{"compound": "MgO", "space_group": "Fm-3m", "system": "Sc on Mg's site, charge 0, spin 1/2, about D4h symmetry, nucleus: Mg with 6 O at 2.10 to 2.11 Å, 2.98 Å from the atom with the most spin, mean of 4 alike", "method": "DD-PBE0 on HSE06 geometries", "quadrupole coupling eQVzz/h of ²⁵Mg [MHz]": 0.91, "net spin on the atom (in its Voronoi cell) [electrons]": 0.010}